Simulation summary

crystal & space group & system & method & result & experiment \\
\hline
AuAlGeSe4 & I-4 & on the lattice of AuAlSiSe4 & DFT-HSE06 & elastic modulus C$_{33}$ 64.91 GPa; elastic modulus C$_{44}$ 28.88 GPa; polycrystalline Poisson's ratio ν (Hill average) 0.282; longitudinal sound velocity v$_{l}$ (polycrystalline) 3.501 km s⁻¹; speed of sound (shear waves, polycrystal) 1.930 km s⁻¹; Debye temperature from elastic constants 221.1 K & - \\
ScPt5Sb & P4/mmm & - & DFT-PBEsol & elastic modulus C$_{33}$ 263.4 GPa; elastic modulus C$_{44}$ 90.17 GPa; polycrystalline Poisson's ratio ν (Hill average) 0.329; longitudinal sound velocity v$_{l}$ (polycrystalline) 4.356 km s⁻¹; speed of sound (shear waves, polycrystal) 2.200 km s⁻¹; Debye temperature from elastic constants 285.7 K & - \\
NiTi$_{2}$Si$_{2}$ & P4/mbm & - & DFT-HSE06 & elastic modulus C$_{33}$ 261.6 GPa; elastic modulus C$_{44}$ 139.5 GPa; polycrystalline Poisson's ratio ν (Hill average) 0.235; longitudinal sound velocity v$_{l}$ (polycrystalline) 7.991 km s⁻¹; speed of sound (shear waves, polycrystal) 4.701 km s⁻¹; Debye temperature from elastic constants 649.6 K & - \\
B$_{2}$AsSb & R3m & - & SG4 & elastic modulus C$_{33}$ 291.7 GPa; elastic modulus C$_{44}$ 90.09 GPa; polycrystalline Poisson's ratio ν (Hill average) 0.180; Vickers hardness H$_{V}$ from an empirical formula 15.09 GPa; longitudinal sound velocity v$_{l}$ (polycrystalline) 6.645 km s⁻¹; speed of sound (shear waves, polycrystal) 4.153 km s⁻¹ & - \\
CaLiBN$_{2}$ & I$\bar{4}$m2 & - & DFT-HSE06 & elastic modulus C$_{33}$ 102.1 GPa; elastic modulus C$_{44}$ 6.89 GPa; polycrystalline Poisson's ratio ν (Hill average) 0.399; longitudinal sound velocity v$_{l}$ (polycrystalline) 6.872 km s⁻¹; speed of sound (shear waves, polycrystal) 2.812 km s⁻¹; Debye temperature from elastic constants 375.1 K & - \\
MnTa$_{4}$ & I4/m & - & DFT-r2SCAN & elastic modulus C$_{33}$ 326.5 GPa; elastic modulus C$_{44}$ 69.99 GPa; polycrystalline Poisson's ratio ν (Hill average) 0.356; longitudinal sound velocity v$_{l}$ (polycrystalline) 4.447 km s⁻¹; speed of sound (shear waves, polycrystal) 2.102 km s⁻¹; Debye temperature from elastic constants 276.2 K & - \\
BaPt3B & P4mm & - & DFT-PBEsol & elastic modulus C$_{33}$ 210.3 GPa; elastic modulus C$_{44}$ 42.69 GPa; polycrystalline Poisson's ratio ν (Hill average) 0.360; longitudinal sound velocity v$_{l}$ (polycrystalline) 3.879 km s⁻¹; speed of sound (shear waves, polycrystal) 1.816 km s⁻¹; Debye temperature from elastic constants 236.7 K & - \\
Bi$_{2}$ZrTi$_{3}$P$_{2}$ & P3m1 & - & DFT-r2SCAN & elastic modulus C$_{33}$ 182.4 GPa; elastic modulus C$_{44}$ 97.86 GPa; polycrystalline Poisson's ratio ν (Hill average) 0.249; longitudinal sound velocity v$_{l}$ (polycrystalline) 5.146 km s⁻¹; speed of sound (shear waves, polycrystal) 2.977 km s⁻¹; Debye temperature from elastic constants 364.9 K & - \\
InSc$_{2}$SbO$_{6}$ & R3 & fixed Sc$_{2}$BiSbO$_{6}$ cell & DFT-PBEsol & elastic modulus C$_{33}$ 113.0 GPa; elastic modulus C$_{44}$ 39.17 GPa; polycrystalline Poisson's ratio ν (Hill average) 0.222; longitudinal sound velocity v$_{l}$ (polycrystalline) 5.088 km s⁻¹; speed of sound (shear waves, polycrystal) 3.042 km s⁻¹; Debye temperature from elastic constants 418.9 K & - \\
CoAu3Sn4 & P-3m1 & - & DFT-HSE06 & elastic modulus C$_{33}$ 166.8 GPa; elastic modulus C$_{44}$ 43.44 GPa; polycrystalline Poisson's ratio ν (Hill average) 0.353; longitudinal sound velocity v$_{l}$ (polycrystalline) 3.581 km s⁻¹; speed of sound (shear waves, polycrystal) 1.707 km s⁻¹; Debye temperature from elastic constants 207.6 K & - \\
CrTa$_{7}$ & I4/mmm & fixed V$_{7}$Cr cell & DFT-r2SCAN & elastic modulus C$_{33}$ 698.5 GPa; elastic modulus C$_{44}$ 115.8 GPa; polycrystalline Poisson's ratio ν (Hill average) 0.394; longitudinal sound velocity v$_{l}$ (polycrystalline) 5.692 km s⁻¹; speed of sound (shear waves, polycrystal) 2.377 km s⁻¹; Debye temperature from elastic constants 340.6 K & - \\
PbAgLa & P6$_{3}$mc & - & DFT-PBEsol & elastic modulus C$_{33}$ 87.91 GPa; elastic modulus C$_{44}$ 44.46 GPa; polycrystalline Poisson's ratio ν (Hill average) 0.267; longitudinal sound velocity v$_{l}$ (polycrystalline) 3.482 km s⁻¹; speed of sound (shear waves, polycrystal) 1.963 km s⁻¹; Debye temperature from elastic constants 218.2 K & - \\
NaHF2 & R-3m & - & DFT-PBEsol & elastic modulus C$_{33}$ 95.02 GPa; elastic modulus C$_{44}$ 6.16 GPa; polycrystalline Poisson's ratio ν (Hill average) 0.355; longitudinal sound velocity v$_{l}$ (polycrystalline) 4.746 km s⁻¹; speed of sound (shear waves, polycrystal) 2.247 km s⁻¹; Debye temperature from elastic constants 328.0 K & - \\
TlInF$_{6}$ & R$\bar{3}$ & - & DFT (LDA) & elastic modulus C$_{33}$ 83.68 GPa; elastic modulus C$_{44}$ 31.50 GPa; polycrystalline Poisson's ratio ν (Hill average) 0.374; longitudinal sound velocity v$_{l}$ (polycrystalline) 3.711 km s⁻¹; speed of sound (shear waves, polycrystal) 1.667 km s⁻¹; Debye temperature from elastic constants 235.5 K & - \\
hafnium mononitride (HfN) & P6$_{3}$/mmc & starting from the P63/mmc structure & DFT-r2SCAN & elastic modulus C$_{33}$ 580.0 GPa; elastic modulus C$_{44}$ 122.4 GPa; polycrystalline Poisson's ratio ν (Hill average) 0.248; longitudinal sound velocity v$_{l}$ (polycrystalline) 6.026 km s⁻¹; speed of sound (shear waves, polycrystal) 3.486 km s⁻¹; Debye temperature from elastic constants 508.7 K & HfN (NaCl type, Fm-3m): Debye temperature 291 K (298 K, diffraction, X-ray Debye-Waller factors); HfN (cubic, Fm-3m): Poisson's ratio 0.25 \\
H4NI & P4/nmm & - & rev-vdW-DF2 & elastic modulus C$_{33}$ 22.00 GPa; elastic modulus C$_{44}$ 7.24 GPa; polycrystalline Poisson's ratio ν (Hill average) 0.232 & - \\
Hg$_{3}$Ir$_{4}$Si & I4/mmm & - & DFT-PBEsol & elastic modulus C$_{33}$ 250.5 GPa; elastic modulus C$_{44}$ 46.85 GPa; polycrystalline Poisson's ratio ν (Hill average) 0.415; longitudinal sound velocity v$_{l}$ (polycrystalline) 3.777 km s⁻¹; speed of sound (shear waves, polycrystal) 1.439 km s⁻¹; Debye temperature from elastic constants 193.7 K & - \\
In$_{2}$Pt$_{2}$Mg$_{3}$ & R$\bar{3}$m & - & DFT-PBEsol & elastic modulus C$_{33}$ 147.3 GPa; elastic modulus C$_{44}$ 26.07 GPa; polycrystalline Poisson's ratio ν (Hill average) 0.370; longitudinal sound velocity v$_{l}$ (polycrystalline) 3.895 km s⁻¹; speed of sound (shear waves, polycrystal) 1.770 km s⁻¹; Debye temperature from elastic constants 222.8 K & - \\
Cd$_{2}$Pt$_{2}$Mg$_{3}$ & R$\bar{3}$m & - & DFT-PBEsol & elastic modulus C$_{33}$ 110.0 GPa; elastic modulus C$_{44}$ 19.97 GPa; polycrystalline Poisson's ratio ν (Hill average) 0.396; longitudinal sound velocity v$_{l}$ (polycrystalline) 3.648 km s⁻¹; speed of sound (shear waves, polycrystal) 1.514 km s⁻¹; Debye temperature from elastic constants 192.0 K & - \\
Au$_{2}$TeBr$_{6}$ & R$\bar{3}$ & - & r2SCAN+D3(BJ) & elastic modulus C$_{33}$ 26.10 GPa; elastic modulus C$_{44}$ 5.90 GPa; polycrystalline Poisson's ratio ν (Hill average) 0.385 & - \\
K$_2$TiN$_2$ & P$\bar{3}$m1 & - & GAM & elastic modulus C$_{33}$ 57.30 GPa; elastic modulus C$_{44}$ 3.96 GPa; polycrystalline Poisson's ratio ν (Hill average) 0.315 & - \\
BaSiV2O8 & P-3m1 & - & DFT-PBEsol & elastic modulus C$_{33}$ 105.6 GPa; elastic modulus C$_{44}$ 41.29 GPa; polycrystalline Poisson's ratio ν (Hill average) 0.279; longitudinal sound velocity v$_{l}$ (polycrystalline) 6.171 km s⁻¹; speed of sound (shear waves, polycrystal) 3.416 km s⁻¹; Debye temperature from elastic constants 468.5 K & - \\
PtSn$_{2}$S$_{6}$ & P$\bar{3}$m1 & - & r2SCAN+rVV10 & elastic modulus C$_{33}$ 28.06 GPa; elastic modulus C$_{44}$ 11.42 GPa; polycrystalline Poisson's ratio ν (Hill average) 0.238 & - \\
MnFe2In & P4/mmm & - & DFT-r2SCAN & elastic modulus C$_{33}$ 164.5 GPa; elastic modulus C$_{44}$ 66.17 GPa; max. atomic spin moment m$_{s}$ 3.574 μ_B; orbital contribution to the magnetic moment of the most magnetic element 0.005 μ_B & - \\